Crystal; Space group; System; Theory; Remark; Change in the relaxed work of separation per Pd atom (its segregation energy from the crystal to the new surface, negative if it embrittles) [eV]; Relative change in the relaxed work of separation (from the pure crystal's) [%]
Al; Fm-3m, No. 225; decohesion at a (111) layer of palladium atoms substituting for aluminum, 3.63 Pd per nm² or 1 per 4 primitive cells of the plane, neutral cell, cut between atomic planes 2.30 Å apart; r²SCAN; this method missed its lab check; -0.09; -2.8
Fe; Im-3m, No. 229; decohesion at a (110) layer of palladium atoms substituting for iron, 4.55 Pd per nm² or 1 per 4 primitive cells of the plane, neutral cell, cut between atomic planes 1.97 Å apart; r2SCAN on rescaled PBEsol geometries; the same calculation in PBEsol missed its lab check; -0.65; -8.9
Co; P63/mmc, No. 194; decohesion at a (0001) layer of palladium atoms substituting for cobalt, 4.78 Pd per nm² or 1 per 4 primitive cells of the plane, neutral cell, cut between atomic planes 1.98 Å apart; r2SCAN+rVV10 on rescaled PBEsol geometries; the same calculation in PBEsol missed its lab check; -0.62; -9.2